DFT results

(0001) surface of β-Si3N4 bearing 6.0 NH2 and 6.0 NH per square nanometer, band of the symmetric Mo-Cl stretch of Cl bonded to Mo (one mode per cell) at the reacting site before the step N-MoCl4* + NH3 → N-MoCl3(NH2)* + HCl (earlier: MoCl5 binds at N-H and loses Cl as HCl; one surface proton had also moved), cell area 1.5 nm²
functional: rev-vdW-DF2
remark: not checked against measurements; less sure, as it couples to atoms that were held
out-of-plane IR intensity per cell: 10 km/mol

InGaZnO4 [P2/m, #10], interstitial F atom, Ga and Zn ordered in rows, charge +2, spin 3/2, about Cs symmetry, nucleus: F with 1 Ga at 1.92 Å and 2 Zn at 1.99 to 2.00 Å, part of the defect, 4.45 Å from the atom with the most spin
functional: r2SCAN on HSE06 geometries
spin density integrated over the atom's Voronoi cell: 0.038 electrons

bare Ru(0001), reaction HfCp(NMe2)3 → C11H22HfN3* + H* (by C-H scission; HfCp(NMe2)3 = (cyclopentadienyl)tris(dimethylamido)hafnium) at a full inhibitor layer of pyridine (bound by pyridine → pyridine*; 2.5 per nm²), less one molecule per cell,, 1.57 nm² cell
functional: rev-vdW-DF2//r2SCAN+rVV10
remark: not checked against measurements
transition-state energy relative to the separated reactants: -1.02 eV
ΔE‡ (from the adsorbed state): 0.63 eV
change in transition-state energy due to the inhibitor (inhibited − uninhibited, most favorable site on each): 1.32 eV
reaction energy before product desorption, relative to the separated reactants: -1.81 eV

OH-covered SiO2 (0001) surface (α-quartz model) with 9.7 silanediol-type hydroxyls per nm², counted as OH, etch step (*O)2Si(OH)2 + HCl(g) → (*O)SiCl(OH)2 + *OH (HCl breaking the Si-O back bond), 1.44 nm² surface cell
functional: transition-state theory on ωB97M-V//r2SCAN+rVV10 with a CCSD(T) cluster correction
remark: r2SCAN+rVV10 missed its lab check on barriers
log10 of the rate per vacant site in s⁻¹ for barrier crossing from the gas phase, 1 Torr and 25 °C: -26.9
log10 of the rate per vacant site in s⁻¹ for barrier crossing from the gas phase, 1 Torr and 250 °C: -14.4
log10 of the rate per vacant site in s⁻¹ for barrier crossing from the gas phase, 1 Torr and 600 °C: -7.7
lg(k/s⁻¹) at 25 °C, reactant already adsorbed: -21.1
lg(k/s⁻¹) at 250 °C, reactant already adsorbed: -7.2

hydroxylated monoclinic HfO2(-111), with 2.3 terminal OH and 2.3 bridging OH per nm², F atom (in CHF; bonded to C) of reacted CF2 (split into CHF (with H from the slab, on O) and F (on Hf)), coverage 0.76 per nm²
functional: HSE06 ΔSCF on r2SCAN+rVV10 geometries
remark: its lab check passed, but had no case like this; other products may be lower; less sure, as electrons probably drifted into a level that the hole pulls down
F 1s core-electron binding energy (CEBE) from the adsorbate-free substrate's vacuum level on a scale anchored to one measured line: 693.77 eV

the reaction cyclo[CH2CH2CH2CH2CHCH]* → cyclo[CH2CH2CH2CHCHCH]* + H* on Mo(321)
functional: rev-vdW-DF2
remark: not checked against measurements
reaction energy for separately adsorbed reactants and products: -0.73 eV

2H-MoS2, Cu-on-Mo substitution
functional: HSE
remark: a less sure level; less sure for a partly filled d or f shell; this method missed its lab check
(0/−) CTL above the VBM: 0.41 eV
(0/−) CTL below the CBM: 1.04 eV
(−/2−) CTL above the VBM: 1.10 eV
(−/2−) CTL below the CBM: 0.35 eV

amorphous Al2O3 with 7.2 OH per nm², reaction MoCl5 → MoCl4* + Cl* at a full inhibitor layer of trichloro(propyl)silane (bound by Si(nPr)Cl3 + H* → SiC3H7Cl2* + HCl; 2.7 per nm²), less one molecule per cell,, 1.11 nm² cell
functional: rev-vdW-DF2//r2SCAN+rVV10
remark: not checked against measurements; one patch of a glass that a learned potential made; the slab has a lower form
transition-state energy relative to the separated reactants: 0.00 eV
ΔE‡ (from the adsorbed state): 1.15 eV
change in transition-state energy due to the inhibitor (inhibited − uninhibited, most favorable site on each): 1.41 eV
reaction energy before product desorption, relative to the separated reactants: -0.46 eV

SiH3SiHSiH3 on the Si-terminated IrSi(011) surface (axes b < a < c)
functional: RPBE//rev-vdW-DF2
remark: the same calculation in rev-vdW-DF2 missed its lab check; an adsorbate has partly split; some starts fell apart, so it may be short-lived
E_f (vs. SiH4(g), H2(g)): -1.03 eV